Calculated properties

[PBEsol] RuSn2 (I4/mcm), (100) surface, 12.7 Å film: DOS within ~0.2 eV of EF = 0.749 states/eV per atom
[HSE06] rhombohedral Sc4IrCu2Al (R-3m, no. 166), (10-10)-oriented surface, 5.3 Å thick: DOS within ~0.2 eV of EF = 0.635 states/eV per atom
[r2SCAN+SOC] tetragonal Nb4VIr5 (P4/mmm, no. 123), (110)-oriented surface, 8.0 Å thick: DOS within ~0.2 eV of EF = 1.028 states/eV per atom
[r2SCAN] trigonal PdAu3Sn6 (P3m1, no. 156): DOS within ~0.2 eV of EF = 0.396 states/eV per atom
[HSE06] L21 TbPd2Sn, (110)-oriented surface, 4.7 Å thick: DOS within ~0.2 eV of EF = 0.463 states/eV per atom, spin polarization near the Fermi level = 9.51 %, maximum spin magnetic moment on a single atom = 6.055 Bohr magnetons
[vdW-DF3-opt1] trigonal TaWMo2P4 (P3m1, no. 156), (11-20)-oriented surface, 4.8 Å thick: DOS within ~0.2 eV of EF = 0.505 states/eV per atom
[HSE06] Hf3Au2CuAl3 (P-62m): DOS within ~0.2 eV of EF = 0.247 states/eV per atom
[HSE03] tetragonal Y5Bi4S (I4/m, no. 87), (001)-oriented surface, 9.2 Å thick: DOS within ~0.2 eV of EF = 0.251 states/eV per atom
[r2SCAN+SOC] BaLaPd2P2 (P-3m1): DOS within ~0.2 eV of EF = 0.246 states/eV per atom
[HSE03+SOC] monoclinic NbNi2Te2Se (P2_1/m, no. 11), two-dimensional crystal, 1 monolayer: DOS within ~0.2 eV of EF = 0.233 states/eV per atom
[optB88-vdW] hexagonal YZrCu2Ga2 (P-6m2, no. 187), (11-20)-oriented surface, 4.2 Å thick: DOS within ~0.2 eV of EF = 1.188 states/eV per atom
[PBEsol] rhombohedral Sc4PtNi2Au (R-3m, no. 166), (11-20)-oriented surface, 4.6 Å thick (remark: doubtful): DOS within ~0.2 eV of EF = 0.966 states/eV per atom
[r2SCAN] Hf2PbC MAX phase, (11-20)-oriented surface, 5.0 Å thick: DOS within ~0.2 eV of EF = 0.595 states/eV per atom
[HSE06] hexagonal Zr3IrGa5 (P-62m, no. 189), (10-10)-oriented surface, 23.0 Å thick: DOS within ~0.2 eV of EF = 0.272 states/eV per atom
[PBEsol] tetragonal Sc5SnBi4 (I4/m, no. 87), (001)-oriented surface, 8.9 Å thick: DOS within ~0.2 eV of EF = 0.481 states/eV per atom
[HSE06] cubic TaW2Mo (F-43m, no. 216): DOS within ~0.2 eV of EF = 0.345 states/eV per atom, mean Fermi velocity ⟨vF⟩ = 8.931 10⁵ m/s